Computed values

Task: estimate the r2SCAN+D3(BJ) result for HfO₃ (space group Cmcm, orthorhombic) (+1% biaxial strain in the (010) plane, other dimensions held).
Answer: mean distance to the nearest neighbour 1.828 Å, shortest distance from O to its first shell of neighbours 1.504 Å and longest distance from O to its first shell of neighbours 2.186 Å

Task: estimate the MVS result for Co₂WAl₂ (space group I4/mmm, tetragonal).
Answer: density of states within about 0.2 eV of the Fermi level 1.053 states/eV per atom, spin polarisation near the Fermi level -98.91 % and largest spin moment on one atom 1.609 μB

Q: What does LDA give for LiNbRhIn (space group F-43m, cubic)?
A: The electron effective mass is 0.30 electron masses.

Q: What does GGA-PBEsol give for MgSc₂HfO (space group P4/mmm, tetragonal)?
A: The density of states within about 0.2 eV of the Fermi level is 0.583 states/eV per atom.

Q: What does evGW@r2SCAN give for C₆H₈B₂O₄ (space group P-1, triclinic) (+1.2% biaxial strain in the (010) plane)?
A: The computed band gap is 6.53 eV.

Task: estimate the GGA-PBEsol result for Fe₂IrRh₃Pt₃ (space group Cm, monoclinic) (+1.5% biaxial strain in the (010) plane, other dimensions held) (remark: not the ground state).
Answer: computed band gap 0.00 eV

Q: What does r²SCAN give for Pt₃Pd₂In (space group Fddd, orthorhombic) (-2% biaxial strain in the (001) plane)?
A: The lattice constant a is 5.573 Å, the lattice constant b is 7.736 Å, the lattice constant c is 17.34 Å, the density is 16.22 g/cm³, the mean distance to the nearest neighbour is 2.756 Å and the shortest distance from Pt to its first shell of neighbours is 2.738 Å.

Q: What does HSE give for Al7P4Sb3 (space group R3) (-2% biaxial strain in the (11-20) plane)?
A: The computed band gap is 1.62 eV.

Task: estimate the MACE-MPA-0 (machine-learned potential) result for Sc4PtNi2Ga (space group R-3m).
Answer: shear modulus (Hill average) 44.60 GPa, Young's modulus (Hill average) 116.8 GPa, elastic constant C11 168.3 GPa, elastic constant C12 72.29 GPa, elastic constant C13 67.37 GPa and elastic constant C33 167.2 GPa

Task: estimate the optPBE-vdW result for Mo4Se3Te5 (space group Cm) (remark: doubtful: it includes the strain energy of another functional's geometry).
Answer: formation energy -0.37 eV per atom

Task: estimate the TASK result for H₆SeSBr₂ (space group R3m, rhombohedral) (-1% biaxial strain in the (0001) plane).
Answer: computed smallest direct gap 5.585 eV

Task: estimate the PET-OMAD-S (machine-learned potential) result for BeAs2 (space group C2/c) (at 16 GPa).
Answer: volume 16.0 Å³ per atom

Q: What does HSE give for Ga₆NP₃As₂ (space group Pm, monoclinic)?
A: The computed smallest direct gap is 0.243 eV.

Task: estimate the r²SCAN result for SrPtCd₆ (space group P4/mmm, tetragonal) (on the lattice of SrPtIn6).
Answer: mean distance to the nearest neighbour 2.903 Å and mean distance from the Cd site to its first shell of neighbours 3.055 Å

Task: estimate the r²SCAN result for AuPd₄ (space group I4/mmm, tetragonal).
Answer: density of states within about 0.2 eV of the Fermi level 1.618 states/eV per atom, shear modulus (Hill average) 39.78 GPa, Young's modulus (Hill average) 111.1 GPa, elastic constant C11 256.5 GPa, elastic constant C12 117.8 GPa and elastic constant C13 163.2 GPa

Task: estimate the r²SCAN result for Ni₅Ge (space group C2/m, monoclinic) (+2% biaxial strain in the (100) plane, other dimensions held).
Answer: mean distance to the nearest neighbour 2.465 Å, shortest distance from Ni to its first shell of neighbours 2.457 Å and longest distance from Ni to its first shell of neighbours 2.568 Å